DFT results

compound & case & method & remark & result \\
\hline
bare Cu(111) & reaction Hf(NMe2)4 → Hf(NMe2)3* + NMe2* (Hf(NMe2)4 = tetrakis(dimethylamido)hafnium) at a full inhibitor layer of (dimethylamino)dimethyl(octyl)silane (bound by SiMe2(nOct)(NMe2) → SiC12H28N* + ½ H2; 1.3 per nm²), 1.48 nm² cell & rev-vdW-DF2//r2SCAN+rVV10 & not checked against measurements; the inhibitors move aside, over an unknown barrier & reaction energy to the adsorbed products, relative to the separated reactants 0.85 eV \\
a-HfO2 (6.7 OH/nm²) & reaction O-H* + PH2(tBu) → O-PH(tBu)* + H2 (PH2(tBu) = (tert-butyl)phosphine), cell footprint 1.19 nm² & ωB97M-V//r2SCAN+rVV10 & not checked against measurements; one patch of a glass that a learned potential made; other bonds change too; the gaseous product is hardly bound there & reaction energy to the adsorbed products, relative to the separated reactants 0.76 eV \\
TiN(100) (clean surface) & reaction MoO2Br2 → MoO2Br* + Br* at a full inhibitor layer of butanethiol (bound by BuSH → C4H9S* + ½ H2; 5.6 per nm²), cell footprint 1.78 nm² & rev-vdW-DF2//r2SCAN+rVV10 & not checked against measurements; other bonds change too; the inhibitors move aside, over an unknown barrier; the reference layer relaxed to a lower form & reaction energy to the adsorbed products, relative to the separated reactants -0.71 eV \\
elementary step MoI4* + SiH3* → MoI3* + SiH3I* on Si-terminated tetragonal MoSi2(112) & - & optB88-vdW//rev-vdW-DF2 & this method puts whole depositions too far uphill & ΔE of reaction with adsorbates at infinite separation -0.55 eV \\
the reaction CHNH* → CH* + NH* on Co/Si-terminated CoSi(100) & - & r2SCAN+rVV10//rev-vdW-DF2 & not checked against measurements; the slab's lower magnetic state isn't used & ΔE of reaction with adsorbates at infinite separation -0.16 eV \\
Nb(110) with 0.8 F per nm² on its terrace & etch step *NbF + *F → NbF2(g) (the Nb is an adatom, and takes F from the terrace), 1.23 nm² cell & RPBE//r2SCAN+rVV10 & not checked against measurements; the open-shell product is less sure & reaction energy with the separated products as the final state 3.05 eV; E_des(product) 3.54 eV \\
reaction Rh(cod)* → Rh* + cod* on Rh(211) & cod: 1,5-cyclooctadiene & optB88-vdW//rev-vdW-DF2 & this method puts whole depositions too far uphill & ΔE of reaction with adsorbates at infinite separation 0.18 eV \\
dissociation of adsorbed SiH2I2 into SiHI2* and H* on Si-terminated Mo3Si(110) & - & RPBE//rev-vdW-DF2 & not checked against measurements & ΔE of reaction with adsorbates at infinite separation 0.09 eV \\
CHOH* decomposition to COH* + H* over Mo/N-terminated β-Mo2N(001) & - & RPBE//rev-vdW-DF2 & not checked against measurements; the program warned about an electronic state & ΔE of reaction with adsorbates at infinite separation -0.48 eV \\
amorphous Al2O3 with 7.2 OH per nm² & reaction [C6H13S]* + MoO2Cl2 → Cl* + [C6H13S]MoO2Cl at a full inhibitor layer of hexanethiol (bound by HexSH + OH* → C6H13S* + H2O; 4.5 per nm²), 1.11 nm² cell & ωB97M-V//r2SCAN+rVV10 & not checked against measurements; one patch of a glass that a learned potential made; the slab has a lower form & reaction energy to the adsorbed products, relative to the separated reactants -0.39 eV \\
the reaction SiICH3* → CH3* + SiI* on Si-terminated TaSi2(10-12) & - & RPBE//rev-vdW-DF2 & not checked against measurements & ΔE of reaction with adsorbates at infinite separation -0.36 eV \\
the reaction Ir(acac)(CO)* → Ir(acac)* + CO* on Al/Ir-terminated IrAl(110) & acac: acetylacetonate & optB88-vdW//rev-vdW-DF2 & this method puts whole depositions too far uphill & ΔE of reaction with adsorbates at infinite separation 0.15 eV \\
reaction Pt(Cp)* → Pt* + (Cp)* on Si-terminated PtSi(011) (axes b < a < c) & - & r2SCAN+rVV10//rev-vdW-DF2 & this method puts whole depositions too far uphill & ΔE of reaction with adsorbates at infinite separation 0.45 eV \\
the reaction HI* → H* + I* on Al/Co-terminated CoAl(110) & - & r2SCAN+rVV10//rev-vdW-DF2 & not checked against measurements; the slab's lower magnetic state isn't used & ΔE of reaction with adsorbates at infinite separation -2.48 eV \\
amorphous Si3N4 film surface with NH2 and NH site densities of 4.3 and 4.3 nm⁻², respectively & reaction [C5H7O2]* + MoO2Cl2 → Cl* + [C5H7O2]MoO2Cl at a full inhibitor layer of acetylacetone (enol) (bound by Hacac + NH2* → C5H7O2* + NH3; 3.4 per nm²), cell footprint 1.16 nm² & rev-vdW-DF2//r2SCAN+rVV10 & not checked against measurements; its edge-sharing tetrahedra may be unusually reactive; one patch of a glass that a learned potential made; the slab has a lower form & reaction energy to the adsorbed products, relative to the separated reactants 0.13 eV; energy of the separated products relative to the separated reactants -0.02 eV \\
SiOCH model surface of methylated a-SiO2 (2.8 Si-CH3/nm², 1.4 OH/nm²) & reaction Ru(cymene)(chd) → Ru(cymene)* + chd (Ru(cymene)(chd) = (1,3-cyclohexadiene)(p-cymene)ruthenium), cell footprint 1.45 nm² & r2SCAN+rVV10 & not checked against measurements; one patch of a glass that a learned potential made; the slab may have a lower form & energy of the separated products relative to the separated reactants 3.01 eV \\
amorphous sp²-BN & reaction B-N + HF → B-F + H-N of one molecule with one B-N bond, one bond chosen as representative, 1.44 Å long, coordination 3 N at the attacked B and 3 B at the leaving N, angles to the bond at that N 104° and 120° & r2SCAN+rVV10 & this method missed its lab check on reaction energies; the glass is a bond-switching model; the molecule falls apart with no barrier & product-state energy with the free molecule plus empty glass as the zero of energy (negative = more stable) -0.87 eV \\
conversion of adsorbed SiH4 and adsorbed iodine into adsorbed SiH3 and adsorbed HI on Mo(110) & - & optB88-vdW//rev-vdW-DF2 & not checked against measurements & ΔE of reaction with adsorbates at infinite separation 2.07 eV \\
dissociation of adsorbed CH3NHCH into CH3NHC* and H* on Si-terminated CoSi2(111) & - & rev-vdW-DF2 & not checked against measurements & ΔE of reaction with adsorbates at infinite separation 0.07 eV \\
Ru(0001), with a quarter layer of O in hcp hollows (2×2) & reaction aniline → C6H7N* (in which its C bonds to the surface's O), 1.01 nm² cell & r2SCAN+rVV10 & not checked against measurements & energy of the adsorbed products relative to the separated reactants, with surface annealing -1.77 eV \\
decomposition step of surface-bound cyclic CCHCH2CHCHCH to cyclic CCHCHCHCHCH plus adsorbed H on Co(0001) & - & RPBE//rev-vdW-DF2 & not checked against measurements & ΔE of reaction with adsorbates at infinite separation -0.34 eV \\
clean InAs(110) & reaction Sb (adatom) + As (top layer) → Sb (top layer) + As (adatom) (an adatom's exchange into the top layer), 1.57 nm² cell & RPBE//r2SCAN+rVV10 & not checked against measurements & reaction energy 0.37 eV \\
otherwise clean Si(111)-2×2 with adatoms & reaction Br* + H* → HBr(g) (recombinative desorption) at an adatom and the nearest rest atom (Si-Br and Ge-H), cell cross-section 1.54 nm² parallel to the surface & r2SCAN+rVV10 & not checked against measurements & ΔE to the non-interacting products (reaction energy) 2.27 eV; ΔE_rxn (adsorbed products, before desorption) 1.87 eV; energy required to desorb the gaseous product 0.40 eV \\
dissociation of adsorbed Al(CH3CH(CH3)O)(C2H5) into adsorbed Al(CH3CH(CH3)O) and C2H5 on Al-terminated Al3Ti(110) & - & r2SCAN+rVV10//rev-vdW-DF2 & this method puts whole depositions too far uphill & ΔE of reaction with adsorbates at infinite separation 1.04 eV \\